{"formula": "ordered W0.5Mo0.5S0.5Se1.5", "case": "two-dimensional crystal", "xc": "N12-SX", "remark": "doubtful", "E_vac − E_VBM [eV]": 5.79}
{"formula": "MgPbS2", "sg": "C2/m", "case": "(100) surface, 14.0 Å film", "xc": "HSE", "computed smallest direct gap [eV]": 2.023}
{"formula": "ordered In0.5Ga0.5AlO3", "sg": "No. 148", "case": "Ti replacing In, 1-in-4 replacement", "xc": "PBEsol+U", "remark": "doubtful: the run may have ended in a false, metastable or unconverged electronic or spin state", "computed maximum gap around the Fermi energy [eV]": 3.131, "computed HOMO-LUMO energy gap ΔEHL [eV]": 0.000}
{"formula": "ZrMoSi", "sg": "No. 62", "xc": "HSE", "density of states within about 0.4 eV of the Fermi energy [states/eV per atom]": 0.350}
{"formula": "Mg2Pd3Cu3", "sg": "No. 47", "case": "neutral Cu-on-Mg antisite defect, 32-atom host supercell, chemical potentials taken from the elemental phases", "xc": "GGA-PBEsol", "formation energy [eV]": 1.21}
{"formula": "LiTcF6", "sg": "No. 225", "case": "neutral Tc-on-Li antisite defect, supercell of 32 atoms", "xc": "r2SCAN+D3(BJ)-ATM", "remark": "doubtful: the average over energy may be far from the value at the Fermi level itself, and can even change the other way", "density of states within about 0.4 eV of the Fermi energy [states/eV per atom]": 0.876}
{"formula": "orthorhombic SiSe2", "sg": "No. 72", "case": "Mo replacing Si, 1-in-12 replacement", "xc": "mBEEF", "remark": "doubtful: it includes the strain energy of another functional's geometry", "substitution energy E_sub [eV]": 1.91}
{"formula": "Al6Ge5", "sg": "No. 167", "case": "Sn replacing Ge (6-fold site), 1-in-20 replacement", "xc": "TASK", "computed maximum gap around the Fermi energy [eV]": 0.940, "computed HOMO-LUMO energy gap ΔEHL [eV]": 0.940}